Simulation summary

Within DFT (PBEsol), an Al-for-Ir substitution (next to 3 Ni, 1 Ru and 6 Si) in RuIr3Ni2Si3 (P3m1) (1 in 12) is found to have a substitution energy of 0.6 eV.
MnFeRh2 (Fm-3m) was studied in DFT (PBEsol), where its calculated E_g equals 0.0 eV.
Within HSE06 hybrid DFT, FePCl (Pmn21) is found to have a calculated min. direct gap of 2.222 eV.
Within PW91, the (001) facet of ZrPtSi (Pnma) (15.2 Å film) (remark: doubtful: it includes the strain energy of another functional's geometry) is found to have a surface energy σ of 2.4 J m⁻².